Computed values

- Hf2ZnSb3 [P-4m2]: r2SCAN meta-GGA interband ε2 (0.5 eV) 38, interband ε2 (0.75 eV) 36, interband ε2 (1 eV) 26, interband ε2 (1.25 eV) 21, interband ε2 (1.5 eV) 13, interband ε2 (2 eV) 16
- LaAgZn11 [C2/m, monoclinic]: r2SCAN meta-GGA mean Bader charge (La) 1.39 e, mean Bader charge (Ag) -0.53 e, mean Bader charge (Zn) -0.08 e
- Nb14RhPt [Cmmm]: r2SCAN meta-GGA mean Bader charge (Nb) 0.22 e, mean Bader charge (Rh) -1.35 e, mean Bader charge (Pt) -1.76 e
- CoRhIr4 [Pmmn, orthorhombic]: r2SCAN meta-GGA nearest neighbours (Co–Ir) 2.66 Å, nearest neighbours (Ir–Ir) 2.66 Å, nearest neighbours (Rh–Ir) 2.68 Å
- Sr4HfO6 [R-3c, rhombohedral]: r2SCAN meta-GGA bulk modulus 97 GPa
- C10H10CdCl2N2S2 [C2/c, monoclinic]: r2SCAN+rVV10 energy above hull 203 meV/atom, cohesive energy 4.64 eV/atom, density 2.01 g/cm³
- Sc6RuIn5 [Cmmm, orthorhombic]: r2SCAN meta-GGA unscreened plasma energy of free electrons 2.00 eV, least unscreened plasma energy over polarisations 1.83 eV, lowest plasmon 12.95 eV, sunlight absorbed by an opaque piece 44 %, daylight through a 10 nm film 24 %, width of hyperbolic range 0.00 eV
- Cs2AcPu2O7 [I4/mmm, tetragonal]: r2SCAN+U net moment 0.58 μB per atom
- RbTlCl2 [P4/mmm, tetragonal]: r2SCAN+rVV10 mean Bader basin volume (Rb) 24.7 Å³, mean Bader basin volume (Tl) 28.7 Å³, mean Bader basin volume (Cl) 29.7 Å³
- C6HCl6N [Pbcm, orthorhombic]: r2SCAN+rVV10 nearest neighbours (C–H) 1.08 Å, nearest neighbours (C–N) 1.31 Å, nearest neighbours (C–C) 1.39 Å, nearest neighbours (C–Cl) 1.71 Å
- Zr3Cr8Al [P1, triclinic]: HSE06 hybrid DFT calculated band gap 0.00 eV
- TiCoBi [F-43m, cubic]: r2SCAN meta-GGA bulk modulus 136 GPa
- Pd6AuH3 [P1, triclinic]: r2SCAN meta-GGA volume 11.8 Å³ per atom
- BaDy2CoO5 [Pnma, orthorhombic]: r2SCAN+U shifted to the HSE06 gap (remark: 4f levels left out) onset of direct absorption at 1 per μm 3.98 eV, calculated onset above band gap 0.13 eV, onset of direct absorption at 10 per μm 5.25 eV, direct absorption at 589 nm 0.00 per μm, efficiency of an ideal solar cell 0.5 μm thick by direct absorption 0.0 %
- CuCoBrCl3 [P1, triclinic]: r2SCAN+U+rVV10 electron mass (at 16° from [011]) 3.8 m_e, electron mass (at 15° from the normal to the bc plane) 8.2 m_e, electron mass (at 15° from c) 8.4 m_e
- Ir3PdGe4 [Pm, monoclinic]: r2SCAN meta-GGA elastic constant (C44) 76.4 GPa, elastic constant (C55) 87.4 GPa, elastic constant (C66) 86.4 GPa, elastic constant (C15) 2.9 GPa, elastic constant (C25) -0.2 GPa, elastic constant (C35) 4.6 GPa